{"compound": "amorphous In-Ga-Zn-O (In:Ga:Zn = 3:2:1)", "system": "In atom (bonded to 6 O; 3.26 Å from the defect) at an O vacancy with two H 2.1 and 4.1 Å away (charge +2; as one H on metal and a hydroxyl; the missing O was bonded to 1 In and 2 Ga; the metals nearest to the vacant site are Ga at 2.4 Å, In at 2.5 Å, Ga at 2.6 Å, In at 3.2 Å and In at 3.3 Å)", "method": "DFT (r2SCAN)", "remark": "not checked against measurements; a learned potential made the glass; without the cell's charged background, about 0.2 eV higher per unit of positive charge; with the core hole its sign may differ", "ΔE_B(In 1s, initial state) with respect to the pristine-film In average [eV]": -0.07, "initial-state indium 1s core-electron binding energy minus that of the same atom without the defect [eV]": 0.04}